{"compound": "InGaZnO₄:Se (R3m) at a doping concentration of 7.7×10²⁰ cm⁻³ (1.56% of O replaced)", "system": "Ga and Zn in different layers, q = 0 dopant with periodic images, nearest neighbors 1 Ga and 3 Zn, r2SCAN lattice of the undoped host, site point group 3m, no SOC", "method": "LAK on r2SCAN geometries", "remark": "not checked against measurements; another form is close in energy, and other methods may prefer it; the valence band edge is ill-defined", "calculated centroid of the Se p-derived gap state above the VBM [eV]": 0.30, "calculated Se-p impurity band bottom relative to EV [eV]": 0.14, "calculated top of the Se p level in the gap, above the valence band edge [eV]": 0.42, "occupation of the Se p level between the VBM and CBM [%]": 100, "Se-atom weight of the Se p gap level [%]": 32}